Q: What does r2SCAN+rVV10 give for a lone Au adatom on an octahedrally coordinated (1T) PtSe2 monolayer (remark: may depend on the cell and k-mesh)?
A: The minimum adatom–Se distance in the ground-state adsorption geometry is 2.69 angstrom, the adsorption height at the most stable site, measured from the clean surface's topmost atom is 1.72 angstrom, the net atomic charge from Bader analysis at the most stable site is 0.00 e and the absolute Hirshfeld spin moment of the adatom at its most stable site is 0.13 μ_B.

Q: What does r2SCAN+rVV10 give for a lone H adatom on an octahedrally coordinated (1T) HfSe2 monolayer (remark: may depend on the cell and k-mesh)?
A: The minimum adatom–Se distance in the ground-state adsorption geometry is 1.47 angstrom, the adsorption height at the most stable site, measured from the clean surface's topmost atom is 1.33 angstrom, the net atomic charge from Bader analysis at the most stable site is 0.00 e and the absolute Hirshfeld spin moment of the adatom at its most stable site is 0.00 μ_B.